DFT results

optB88-vdW//rev-vdW-DF2 run on AlH(CH3)2 adsorbed on Al/Ni-terminated NiAl(110) precovered with 1.2 iPr-dad per nm², 1.64 nm² cell, iPr-dad: 1,4-diisopropyl-1,4-diazabutadiene (remark: the same calculation in rev-vdW-DF2 missed its lab check on clean surfaces) finished: binding energy to the surface (negative if bound) = -1.88 eV
rev-vdW-DF2 run on CH3OH adsorbed on Ru(0001) precovered with 5.9 CH3 per nm², 1.02 nm² cell (remark: this method missed its lab check on clean surfaces) finished: binding energy to the surface (negative if bound) = -0.46 eV, ΔE_ads relative to the clean surface (positive = weaker adsorption) = 0.30 eV
RPBE//rev-vdW-DF2 run on Ir(Me-amd)(CO)2 adsorbed on Ir(111) precovered with 5.0 C2H5 per nm², 1.61 nm² cell, Me-amd: N,N'-dimethylacetamidinate (remark: the same calculation in rev-vdW-DF2 missed its lab check on clean surfaces) finished: binding energy to the surface (negative if bound) = 1.97 eV, ΔE_ads relative to the clean surface (positive = weaker adsorption) = 3.43 eV
optB88-vdW//rev-vdW-DF2 run on Si2Cl6 adsorbed on silicon-terminated IrSi(011) (lattice axes b < a < c) with a precoverage of 5.1 F per nm², 1.57 nm² of surface per periodic cell (remark: the same calculation in rev-vdW-DF2 missed its lab check on clean surfaces) finished: binding energy to the surface (negative if bound) = -0.76 eV, ΔE_ads relative to the clean surface (positive = weaker adsorption) = -0.04 eV
RPBE-D3//r2SCAN+rVV10 run on PH3/NiO(100), clean surface, undissociated, 0.73 molecules/nm² (remark: not checked against measurements; no Hubbard U) finished: ΔE_ads (negative means binding) = -0.83 eV
HSE06-D3//r2SCAN+rVV10 run on tBuOH adsorbed on bare monoclinic ZrO2(-111), coverage 0.75 per nm², intact (remark: at best metastable, as a reacted form is lower in r2SCAN+rVV10) finished: ΔE_ads (negative means binding) = -1.64 eV
rev-vdW-DF2 run on Si2Cl6 adsorbed on Si-terminated tetragonal MoSi2(112) precovered with 1.8 C6H6 per nm², 1.65 nm² of surface per periodic cell (remark: this method missed its lab check on clean surfaces) finished: binding energy to the surface (negative if bound) = -0.74 eV
r2SCAN+rVV10//rev-vdW-DF2 run on H2O on Cl-precovered Rh(211) (5.6 Cl/nm²), 1.07 nm² of surface per periodic cell (remark: the same calculation in rev-vdW-DF2 missed its lab check on clean surfaces; the slab's lower magnetic state isn't used) finished: binding energy to the surface (negative if bound) = -0.92 eV, ΔE_ads relative to the clean surface (positive = weaker adsorption) = -0.12 eV
rev-vdW-DF2 run on cyclo[CH2CH2CH2CH2CH2] adsorbed on Al/Ru-terminated RuAl(110) (remark: this method missed its lab check) finished: binding energy to the surface (negative if bound) = -0.73 eV, formation energy relative to CH4(g) and H2(g) = 2.73 eV
rev-vdW-DF2 run on MoBr4 on the (110) surface of molybdenum precovered with 7.1 CH3 species per nm², 1.12 nm² of surface per periodic cell (remark: this method missed its lab check on clean surfaces) finished: binding energy to the surface (negative if bound) = -1.65 eV
optB88-vdW//rev-vdW-DF2 run on I/NiSi2(111) (adatom, Si-terminated surface, preadsorbed Cl at 7.8 nm⁻²), 1.15 nm² of surface per periodic cell (remark: the same calculation in rev-vdW-DF2 missed its lab check on clean surfaces; the surface itself rearranges; the layer rearranges into a higher form than its reference, and a lower one may exist) finished: binding energy to the surface (negative if bound) = -1.04 eV, ΔE_ads relative to the clean surface (positive = weaker adsorption) = 1.50 eV
ωB97M-V//r2SCAN+rVV10 run on W(CO)6/AlN(10-10), clean surface, undissociated, 1.08 molecules/nm² (remark: not checked against measurements; at best metastable, as a reacted form is lower in r2SCAN+rVV10; a bond of the surface opens) finished: ΔE_ads (negative means binding) = -3.56 eV
optB88-vdW//rev-vdW-DF2 run on CH3CH(CH3)NCHCH3 adsorbate on the Co/Si-terminated CoSi2(110) facet (remark: the same calculation in rev-vdW-DF2 missed its lab check) finished: binding energy to the surface (negative if bound) = -1.84 eV, formation energy referenced to gas-phase CH4, NH3 and H2 = 2.64 eV
RPBE//rev-vdW-DF2 run on RhCl(CO)2 adsorbed on Si-terminated MnP-structured RhSi(011) (b < a < c) precovered with 7.6 I nm⁻², 1.58 nm² of surface per periodic cell (remark: the same calculation in rev-vdW-DF2 missed its lab check on clean surfaces) finished: binding energy to the surface (negative if bound) = -0.32 eV
RPBE-D3//r2SCAN+rVV10 run on WCl5 adsorbed on fluorinated wurtzite ZnO(10-10), with 11.9 F per nm², coverage 0.75 per nm², intact (remark: not checked against measurements; partly dissociated, with a bond stretched by over 18%; the surface is metastable, as it has a lower form; at best metastable, as a reacted form is lower in r2SCAN+rVV10; a bond of the surface opens) finished: ΔE_ads (negative means binding) = -0.82 eV
rev-vdW-DF2//r2SCAN+rVV10 run on octafluorocyclobutane adsorbed on GaN(0001), with NH2 on three in four of the top Ga atoms and NH3 on the rest, coverage 0.95 per nm², intact (remark: not checked against measurements; the slab has an unscreened polarization field) finished: ΔE_ads (negative means binding) = -0.26 eV
r2SCAN+rVV10 run on Si2H6 on the fluorinated (111) surface of bixbyite Y2O3 carrying 3.1 bridging F atoms per nm², undissociated, 0.52 molecules/nm² (remark: not checked against measurements) finished: ΔE_ads (negative means binding) = -0.77 eV
r2SCAN+rVV10//rev-vdW-DF2 run on SiH3Cl adsorbed on Ni-terminated δ-Ni2Si(100) (axes b < a < c) precovered with 5.7 Cl per nm², 1.05 nm² of surface per periodic cell (remark: the same calculation in rev-vdW-DF2 missed its lab check on clean surfaces; the layer rearranges into a higher form than its reference, and a lower one may exist) finished: binding energy to the surface (negative if bound) = -1.74 eV
r2SCAN+rVV10//rev-vdW-DF2 run on CH3I adsorbed on Al/Cu-terminated θ-CuAl2 (101) slab (remark: the same calculation in rev-vdW-DF2 missed its lab check) finished: binding energy to the surface (negative if bound) = -0.43 eV, formation energy referenced to gas-phase CH4, HI and H2 = 0.30 eV
RPBE-D3//r2SCAN+rVV10 run on CF3 adsorbed on Si(111), with one H on each top Si atom, coverage 0.87 per nm², intact (remark: not checked against measurements; at best metastable, as a reacted form is lower in r2SCAN+rVV10; a bond of the surface opens) finished: ΔE_ads (negative means binding) = -0.31 eV
rev-vdW-DF2 run on Al(CH3CH(CH2)CH3)3 adsorbed on Al/Sc-terminated Al3Sc(111) precovered with 2.5 CH3CH(CH2)CH3 per nm², 2.03 nm² cell (remark: this method missed its lab check on clean surfaces) finished: binding energy to the surface (negative if bound) = -1.19 eV, ΔE_ads relative to the clean surface (positive = weaker adsorption) = 0.37 eV
HSE06-D3//r2SCAN+rVV10 run on Pt(MeCp)Me3 adsorbed on fluorinated rutile TiO2(110), with 5.2 terminal F and 5.2 bridging F per nm², undissociated, 0.87 molecules/nm² (remark: not checked against measurements; its spin isn't that in which it was relaxed; the program warned about an electronic state; the gap nearly closes, so it's sensitive to the cell and method; depends on the slab's thickness; the surface is metastable, as it has a lower form) finished: ΔE_ads (negative means binding) = -0.74 eV
RPBE-D3//r2SCAN+rVV10 run on HNMe2 adsorbed on bare 4H-SiC(11-20), coverage 0.93 per nm², intact (remark: the same calculation in r2SCAN+rVV10 missed its lab check) finished: ΔE_ads (negative means binding) = -2.10 eV
r2SCAN+rVV10//rev-vdW-DF2 run on Ti(CH3CH(CH3)O)4 adsorbed on Si-terminated C54-TiSi2(111) precovered with 7.7 CH3 per nm², 1.82 nm² of surface per periodic cell (remark: the same calculation in rev-vdW-DF2 missed its lab check on clean surfaces; the surface itself rearranges; an adsorbed state may be short-lived) finished: binding energy to the surface (negative if bound) = -0.88 eV
rev-vdW-DF2 run on Al(C2H5)3 adsorbed on Al/Ir-terminated IrAl(110) precovered with 9.8 F per nm², 1.02 nm² cell (remark: this method missed its lab check on clean surfaces; the surface itself rearranges; an adsorbed state may be short-lived; it may split as it lands; the layer has a lower arrangement that the search missed; the search may have missed a lower arrangement of the layer; may include a further rebuilding of the surface) finished: binding energy to the surface (negative if bound) = -2.34 eV
ωB97M-V//r2SCAN+rVV10 run on adsorbed MoO2Cl2 on Ge(110):H with every surface Ge site bearing one H, undissociated, 0.74 molecules/nm² (remark: not checked against measurements) finished: ΔE_ads (negative means binding) = -0.40 eV
rev-vdW-DF2 run on HCN on Al-terminated D0₂₃-ZrAl3(110) (remark: this method missed its lab check) finished: binding energy to the surface (negative if bound) = -1.88 eV, formation energy referenced to gas-phase CH4, NH3 and H2 = 1.34 eV
r2SCAN+rVV10 run on HfCp(NMe2)3 adsorbed on bare monoclinic HfO2(001), undissociated, 0.95 molecules/nm² (remark: not checked against measurements; partly dissociated, with a bond stretched by over 18%; the surface is metastable, as it has a lower form; a bond of the surface opens) finished: ΔE_ads (negative means binding) = -4.12 eV
optB88-vdW//rev-vdW-DF2 run on HfF3/HfSi(210) (Si termination, lattice parameters b < c < a) (remark: the same calculation in rev-vdW-DF2 missed its lab check) finished: binding energy to the surface (negative if bound) = -3.27 eV, formation energy relative to Hf(s), HF(g) and H2(g) = -6.74 eV
optB88-vdW//rev-vdW-DF2 run on SiH2Cl2 adsorbed on silicon-terminated PtSi(011) (lattice axes b < a < c) with a precoverage of 5.1 F per nm², 1.58 nm² of surface per periodic cell (remark: the same calculation in rev-vdW-DF2 missed its lab check on clean surfaces) finished: binding energy to the surface (negative if bound) = -0.47 eV, ΔE_ads relative to the clean surface (positive = weaker adsorption) = -0.01 eV
r2SCAN+rVV10//rev-vdW-DF2 run on C2H4* on Al/Cu-terminated η2-CuAl(001), Miller indices in the b < c < a setting (remark: the same calculation in rev-vdW-DF2 missed its lab check) finished: binding energy to the surface (negative if bound) = -1.38 eV, formation energy relative to CH4(g) and H2(g) = 1.24 eV
r2SCAN+rVV10//rev-vdW-DF2 run on AlCl3 adsorbed on Al-terminated γ-TiAl(110) precovered with 17.5 Al per nm², 1.37 nm² of surface per periodic cell (remark: the same calculation in rev-vdW-DF2 missed its lab check on clean surfaces; the slab's lower magnetic state isn't used) finished: binding energy to the surface (negative if bound) = -1.52 eV, ΔE_ads relative to the clean surface (positive = weaker adsorption) = 0.60 eV